| Crystal | Space group | System | Theory | Remark | Result |
|---|---|---|---|---|---|
| 2H-InAs | - | -3% (0001) biaxial strain | DFT (PBEsol) | - | strain perpendicular to the (0001) plane 1.796 % |
| InB5P2Sb4 | P3m1 | - | MACE-MPA-0 (machine-learned potential) | without LO-TO splitting | maximum zone-center phonon frequency (no LO-TO splitting) 603 cm-1 |
| Sn2BePb2Te5 | P4mm, No. 99 | - | r2SCAN meta-GGA | doubtful | near-Fermi-level density of states (DOS, window half-width ≈ 0.2 eV) 0.260 states/eV per atom |
| CrMoN2 | P-3m1 | - | MACE-MPA-0 (machine-learned potential) | - | GH 175.6 GPa; Young's modulus E in the Hill approximation 455.7 GPa; elastic constant C11 575.6 GPa; elastic constant C12 224.1 GPa; elastic constant C13 278.5 GPa; elastic constant C33 696.9 GPa |
| In2CN | P4/mmm | on the lattice of Zr2CN | r2SCAN+SOC | - | near-Fermi-level density of states (DOS, window half-width ≈ 0.2 eV) 0.411 states/eV per atom; mean magnitude of the group velocity on the Fermi surface 5.494 10⁵ m/s |
| ordered Ga0.25Al0.75N | P-43m, No. 215 | pressurized to 4 GPa | PBEsol+D3 | - | average volume per atom 10.4 Å³/atom |
| AlB2N3 | Fmm2, No. 42 | - | DFT (PBE) | - | effective mass of electrons 0.49 m_0 |
| Co2Cl3I3 | Amm2 | - | rev-vdW-DF2 | doubtful | effective mass of electrons 1.43 m_0 |
| ordered CdS0.6Se0.2Te0.2 | Imm2, No. 44 | - | Stillinger-Weber (force field) | - | average volume per atom 27.0 Å³/atom |
| Fe3GaN | Pm-3m | - | r2SCAN meta-GGA | - | magnetization M 1.20 μB/atom |
| Ga2AlBP4 | Pm | -3% biaxial strain in the (001) plane | PET-MAD-S 1.6 (machine-learned potential) | - | average volume per atom 17.2 Å³/atom |
| ZnPb2Te3 | I4/mmm, No. 139 | pressurized to 0.5 GPa | r2SCAN meta-GGA | - | volume change -1.303 % |